Computed values

amorphous In-Ga-Zn oxide (In:Ga:Zn = 1:3:6), Zn atom (bonded to 4 O; 2.42 Å from the defect) at interstitial H (charge -1; as a hydroxyl; nearest metals Zn at 2.4 Å, Ga at 2.4 Å, Ga at 2.6 Å, Ga at 2.8 Å and Zn at 3.1 Å) by r²SCAN (remark: not checked against measurements; a learned potential made the glass; metals trap two of the electrons, and in HSE06 such forms are almost never as stable as charge +1; without the cell's charged background, about 0.2 eV higher per unit of positive charge; with the core hole its sign may differ) → Zn 1s binding energy shift in the initial-state approximation, relative to the Zn mean in the pristine film 0.25 eV, initial-state contribution to the Zn 1s binding energy shift, referenced to the same atom with no defect present -0.01 eV
amorphous In-Zn oxide (In:Zn = 1:3), Zn atom (bonded to 4 O; 3.23 Å from the defect) at interstitial H (charge -1; as a hydroxyl; nearest metals Zn at 2.4 Å, Zn at 2.9 Å, In at 2.9 Å, Zn at 2.9 Å and In at 3.0 Å) by r²SCAN (remark: not checked against measurements; a learned potential made the glass; it may ionize in a larger cell; metals trap two of the electrons, and in HSE06 such forms are almost never as stable as charge +1; includes a lasting rearrangement of the glass; without the cell's charged background, about 0.2 eV higher per unit of positive charge; with the core hole its sign may differ) → Zn 1s binding energy shift in the initial-state approximation, relative to the Zn mean in the pristine film -0.14 eV, initial-state contribution to the Zn 1s binding energy shift, referenced to the same atom with no defect present 0.22 eV
amorphous ternary oxide containing indium and zinc in a mole ratio of 1 to 5, Zn atom (bonded to 4 O; 2.50 Å from the defect) at interstitial H (charge +1; as a hydroxyl; nearest metals In at 2.5 Å, Zn at 2.5 Å, Zn at 2.6 Å, Zn at 2.8 Å and Zn at 2.8 Å) by r²SCAN (remark: not checked against measurements; a learned potential made the glass; includes a lasting rearrangement of the glass; without the cell's charged background, about 0.2 eV higher per unit of positive charge; with the core hole its sign may differ) → Zn 1s binding energy shift in the initial-state approximation, relative to the Zn mean in the pristine film 0.29 eV, initial-state contribution to the Zn 1s binding energy shift, referenced to the same atom with no defect present -0.05 eV
amorphous In-Ga-Zn oxide (In:Ga:Zn = 1:3:2), Zn atom (bonded to 5 O; to 4 O without the defect; 2.55 Å from the defect) at interstitial H (charge -1; as a hydroxyl; nearest metals Ga at 2.5 Å, Zn at 2.5 Å, Zn at 2.6 Å, Ga at 2.7 Å and In at 2.9 Å) by r²SCAN (remark: not checked against measurements; a learned potential made the glass; metals trap two of the electrons, and in HSE06 such forms are almost never as stable as charge +1; includes a lasting rearrangement of the glass; without the cell's charged background, about 0.2 eV higher per unit of positive charge; with the core hole its sign may differ) → Zn 1s binding energy shift in the initial-state approximation, relative to the Zn mean in the pristine film -0.47 eV, initial-state contribution to the Zn 1s binding energy shift, referenced to the same atom with no defect present -0.73 eV